DFT results

Crystal & Space group & Method & Result \\
\hline
Gd2OSe2 & Pnma & r2SCAN meta-GGA & principal component of the electric field gradient at the oxygen site -0.64 ×10²¹ V/m²; electric field gradient asymmetry η at the oxygen nucleus 0.33; O quadrupolar coupling constant C$_Q$ (absolute value) 0.399 MHz; highest O NQR frequency 0.117 MHz \\
Mg6 Sc5 Y1 & Immm & r2SCAN meta-GGA & first-neighbor distance r(Sc–Mg) 3.10 angstrom; first-neighbor distance r(Y–Mg) 3.20 angstrom \\
YPtGa2 & Cmcm & r2SCAN meta-GGA & ρ × λ (worst axis) 20.8 ×10⁻¹⁶ Ω m² \\
C$_{13}$H$_{15}$Fe$_2$O$_6$PS$_2$ & P-1 & r2SCAN+rVV10 & mean Bader effective charge Q$_B$ of Fe 0.74 e; mean Bader effective charge Q$_B$ of H 0.06 e; mean Bader effective charge Q$_B$ of C 0.28 e; mean Bader effective charge Q$_B$ of P 1.92 e; mean Bader effective charge Q$_B$ of O -1.21 e; mean Bader effective charge Q$_B$ of S -0.32 e \\
Ba7H12Br2 & P-6 & r2SCAN meta-GGA & first-order pressure coefficient of the electronic gap -29.3 meV/GPa; theoretical hydrostatic deformation potential of the gap (dE_g/dlnV) 0.92 eV; theoretical dE_g^dir/d ln V 1.25 eV; inverse volume compressibility 31.5 GPa \\
Pb1 S6 Sr2 U1 & R3 & r2SCAN+rVV10 & ΔE(VB1–VB2) 0.82 eV \\
F6 Na1 Rb2 Rh1 & Fm-3m & r2SCAN meta-GGA & principal component of the electric field gradient at the rubidium site 0.00 ×10²¹ V/m²; principal component of the electric field gradient at the sodium site 0.00 ×10²¹ V/m²; principal component of the electric field gradient at the rhodium site 0.00 ×10²¹ V/m²; principal component of the electric field gradient at the fluorine site 14.3 ×10²¹ V/m²; electric field gradient asymmetry η at the fluorine nucleus 0.00 \\
GeV2S4 & C2/m & r2SCAN meta-GGA & mean Bader effective charge Q$_B$ of Ge 0.99 e; mean Bader effective charge Q$_B$ of V 1.48 e; mean Bader effective charge Q$_B$ of S -0.99 e \\